Simulation summary

Within DFT-r2SCAN, W3MoC4 [Imm2] is found to have a formation energy of -0.17 eV/atom.
orthorhombic Ag2SO4 [Fddd] was studied in r2SCAN+D4, where its net magnetic moment equals 0.00 μB/atom.